Calculated properties

monoclinic Ti2TaMoNb2C6 in C2 by PET-OMat-S (machine-learned potential) (remark: doubtful: the cell and its end members may not have kept one structure) → energy relative to the composition-weighted average of TiTaNbC3 and TiMoNbC3 in their Imm2 forms -4.536 meV atom⁻¹